First-principles data

ordered Hf₀.₅Zr₀.₅O₂ (Pc), point defect Nᵢ, polar orthorhombic phase, Hf and Zr in alternate (001) planes, charge -2, spin 1/2, about C1 symmetry, nucleus: Hf with 8 O at 2.06 to 2.34 Å, 4.07 Å from the atom with the most spin
functional: r²SCAN on HSE06 geometries
remark: this charge is never the stable one; the isotropic part lacks core polarization
Hf-177 isotropic HFCC: 30.5 MHz
dipolar ¹⁷⁷Hf hyperfine coupling constant T (A∥ = a_iso + 2T): 3.80 MHz

monoclinic hafnia, C_O-C_O pair, charge +1, spin 1/2, on the O site with 3 Hf at a mean 2.08 Å and the O site with 3 Hf at a mean 2.08 Å, about C1 symmetry, nucleus: Hf with 6 O at 2.05 to 2.21 Å and 1 C at 2.36 Å, 2.36 Å from the atom with the most spin
functional: HSE06
remark: hardly checked against measurements for such a metal; the orbital term is left out, and may be large; the isotropic part lacks core polarization
Hf-177 isotropic HFCC: -10.3 MHz
dipolar ¹⁷⁷Hf hyperfine coupling constant T (A∥ = a_iso + 2T): 2.08 MHz

hafnon (hafnium orthosilicate), point defect N_O, charge 0, spin 1/2, about Cs symmetry, nucleus: Hf with 7 O at 2.10 to 2.29 Å and 1 N at 2.16 Å, 2.16 Å from the atom with the most spin
functional: HSE06
remark: the isotropic part lacks core polarization
Hf-177 isotropic HFCC: -23.2 MHz
dipolar ¹⁷⁷Hf hyperfine coupling constant T (A∥ = a_iso + 2T): -1.16 MHz